DFT results

At the r2SCAN+rVV10 level, an O atom (bonded to C and Hf, and to Al of the surface) of intact adsorbed Hf(OEt)4 on a-Al₂O₃ functionalized with OH at 7.2 groups/nm² (coverage 0.45 per nm²) (remark: one small patch, and a learned potential made the glass; the surface is metastable, as it has a lower form; a bond of the surface opens) shows an O–C bond length of 1.43 angstrom, an O–Hf bond length of 2.24 angstrom, an O–Al bond length to the surface of 1.84 angstrom and a height above the topmost non-hydrogen atom of the adsorbate-free surface of -0.1 angstrom.

According to r2SCAN+rVV10, an O atom (bonded to C and Ti, and to Si of the surface; one of 3 alike) of intact adsorbed Ti(OMe)4 on clean NiSi(010) surface (indexed in Pnma with b as the shortest axis) (coverage 0.89 per nm²) (remark: the thin slab distorts; the surface is metastable, as it has a lower form; partly dissociated, with a bond stretched by over 18%) has an O–C bond length of 1.43 angstrom, an O–Ti bond length of 2.09 angstrom, an O–Si bond length to the surface of 1.75 angstrom and a height above the topmost non-hydrogen atom of the adsorbate-free surface of 1.7 angstrom.